First-principles data

- orthorhombic InBr(010)/cubic GaSb(110) interface: r2SCAN+rVV10 with HSE06 band edges band offset VBM(film) − VBM(substrate) -0.46 eV, band offset CBM(film) − CBM(substrate) 0.23 eV
- tetragonal Cu2WS4(001)/rhombohedral BaSnF6(10-10) stack: r2SCAN+rVV10 work of separation 0.22 J m-2, shortest interfacial contact distance 2.90 angstrom, interface dipole Δ -0.20 eV
- Pm-3m LuMg(110) on P3121 Te(10-10): r2SCAN+rVV10 shortest interfacial contact distance 2.69 angstrom, interface dipole Δ -0.87 eV
- 4H-SiC(000-1)–Hf2Pd interface: DFT-r2SCAN energy per unit interface area 1.20 J m-2
- a-Y0.8Ti0.2O1.16N0.29 gate dielectric on GaN: DFT-r2SCAN (remark: a learned potential made the glass) gate insulator density ρ_ins 4.650 g/cm³, ion-clamped dielectric constant of the insulator 4.340
- a-Hf0.7Sn0.3O1.71N0.19 gate dielectric on 4H-SiC: dielectric-dependent PBE0 (remark: a learned potential made the glass) theoretical E_g (insulator) 4.389 eV
- film of Rh(001) on LaAlO3(11−20): r2SCAN+rVV10 film–substrate separation 1.75 angstrom
- F-43m InAs(110) on Pnma LaInO3(001): r2SCAN+rVV10 with HSE06 band edges band offset VBM(film) − VBM(substrate) 2.26 eV, band offset CBM(film) − CBM(substrate) -1.79 eV
- AlGaN2(0001)–WSi2 interface: DFT-r2SCAN energy per unit interface area 2.19 J m-2
- film of Hf(0001) on Sc2O3(110): r2SCAN+rVV10 with HSE06 band edges n-type Schottky barrier 0.99 eV
- film of Tl(0001) on ZnWO4(010): r2SCAN+rVV10 with HSE06 band edges n-type Schottky barrier 0.37 eV
- crystalline HfZr on an a-Al2O3 substrate: DFT-r2SCAN (remark: a learned potential made the glass; this method failed its lab check) effective workfunction Φ_eff 3.612 eV